First-principles data

Compound & Case & Theory & Remark & E$_{TS}$(covered) − E$_{TS}$(clean), both relative to the gas phase [eV] \\
\hline
ALD surface step BH$_3$* + F* → BH$_2$* + HF* on Ru(0001) with 11.8 nm⁻² of preadsorbed F & slab area 1.02 × 10⁻¹⁴ cm² per cell & rev-vdW-DF2 & this method missed its lab check on clean surfaces' barriers; only an estimate, as no saddle converged; it binds differently on the clean surface & 2.97 \\